Simulation summary

Mo3Ge on ZnTe(001) by r²SCAN → interface energy per unit area 1.72 J m⁻²
P43212 SiO2(001) on Pmc21 AlGaN2(100) [wurtzite (11-20)] by r²SCAN+rVV10 with HSE06 band edges → VBO (SiO2 − AlGaN2) -1.22 eV, CBO (SiO2 − AlGaN2) 1.98 eV
Ca2Sn(001) [Pnma] covered by YNi2(100) [Fd-3m] by r²SCAN+rVV10 with HSE06 band edges (remark: this method failed a lab check: a barrier's change between two metals on one substrate) → n-SBH 0.42 eV, p-SBH -0.04 eV
film of BaAgSb(0001) [P6_3/mmc] on Ge2Sb2Te5(0001) [P-3m1] by r²SCAN+rVV10 with HSE06 band edges → VBO (BaAgSb − Ge2Sb2Te5) 0.97 eV, CBO (BaAgSb − Ge2Sb2Te5) 0.99 eV
monolayer GeS on Rh(100) by r²SCAN+rVV10 (remark: the sheet didn't stay whole) → unrelaxed work of adhesion 4.262 J m⁻², interlayer distance 1.623 Å, WF of the contact 5.209 eV, sheet-induced vacuum level shift -1.150 eV
VIr/3C-SiC(100) by r²SCAN with HSE06 band edges (remark: this method failed its lab check) → n-SBH 0.74 eV, p-SBH 1.48 eV
crystalline PtZn on amorphous HfO2 with 4.5 O/nm² between them by r²SCAN (remark: a learned potential made the glass; this method failed its lab check) → effective work function 5.316 eV
Cd(0001) on top of CdF2(111) (fluorite structure) by r²SCAN+rVV10 (remark: this method failed a lab check: a work of adhesion's change between two substrates) → interfacial work of separation 0.56 J m⁻², effective work of adhesion min(W_sep, 2γ_metal) 0.56 J m⁻², wetting angle 77 degrees
Au(111) [Fm-3m] grown on InGaO3(0001) [P6_3/mmc] by r²SCAN+rVV10 → minimum interfacial distance 2.29 Å, interface dipole 0.57 eV
TaON(100) [P2_1/c] grown on SiO2(001) [P4_12_12] by r²SCAN+rVV10 → minimum interfacial distance 1.65 Å, interface dipole -1.30 eV
YCu2 on GaSb(001) by r²SCAN → interface energy per unit area -0.68 J m⁻²
amorphous HfO2–crystalline Cr interface, interfacial oxygen 2 nm⁻² by r²SCAN (remark: a learned potential made the glass; this method failed its lab check) → effective work function 4.191 eV